Simulation summary

formula	case	theory	remark	result
Al₀.₂₅Ga₀.₇₅As coherently strained to GaAs(001)	interface 1	HSE06	the alloy is an ordered stand-in; not checked against measurements	conduction band offset (CBM of Al0.25Ga0.75As less that of GaAs) 0.19 eV
heterobilayer with WS₂ on top of polar CuInP₂Se₆	2×2 on 1×1 cells, the polar layer strained to fit, the polar layer's dipole towards WS2, which lies on its side with the Cu	rev-vdW-DF2 with spin-orbit coupling	not checked against measurements	CBM of WS₂ relative to the CBM of the polar layer 0.338 eV; energy of the WS₂ conduction band bottom minus the vacuum energy under the polar layer -4.388 eV